First-principles data

Within vdW-DF-cx, Hg$_{2}$CdS$_{2}$Se [R3m] is found to have a formation energy of -0.42 eV/atom.
Within r2SCAN, Al$_{2}$W$_{4}$Nb$_{5}$Ta [I4mm] is found to have a volume of 16.8 Å³/atom.
Within r2SCAN, Zr$_{3}$Ca$_{4}$O$_{10}$ [I4/mmm] is found to have a calculated smallest direct gap of 4.020 eV.
InRuMg [Amm2] (-3.6% biaxial strain in the (001) plane) was studied in r2SCAN, where its lattice constant a equals 4.256 Å, its lattice constant b equals 3.239 Å, its lattice constant c equals 14.17 Å, its density equals 8.167 g/cm³, its mean distance to the nearest neighbour equals 2.723 Å and its shortest distance from In to its first shell of neighbours equals 2.699 Å.
GaAuY [C2/m] was studied in r2SCAN, where its volume equals 20.6 Å³/atom.
NiCoRu$_{2}$Sr$_{4}$Si$_{4}$ [Fmm2] was studied in r2SCAN, where its calculated band gap equals 0.00 eV.
Within r2SCAN, SnTi$_{8}$GeN$_{4}$O$_{2}$ [Imm2] (-1.2% biaxial strain in the (001) plane) is found to have a longest distance from O to its first shell of neighbours of 2.253 Å and a strain normal to the (001) plane of 0.882 %.
Within PBEsol, Al$_{4}$NiCo$_{2}$Ru [P4/mmm] (+2.4% biaxial strain in the (100) plane, other dimensions held) is found to have a density of states within about 0.2 eV of the Fermi level of 0.479 states/eV per atom, a largest spin moment on one atom of 0.186 μB, an energy relative to the unstrained cell of 17.48 meV/atom and a mean in-plane stress, positive in tension of 9.276 GPa.
CsOsF6 [R-3m] (+0.5% uniaxial strain along [1-100]) was studied in HSE06 (remark: doubtful), where its mean electron effective mass equals 6.13 m_e.
Within SevenNet-0 (machine-learned potential), SbGaH$_{6}$ [Fm-3m] is found to have a formation energy of 0.29 eV/atom.
magnesium aluminium oxide spinel (-1.5% biaxial strain in the (110) plane, other dimensions held) was studied in r2SCAN, where its mean electron effective mass equals 0.40 m_e.
Within r2SCAN, Sn$_{8}$Si$_{7}$C [R3m] is found to have a volume of 25.8 Å³/atom.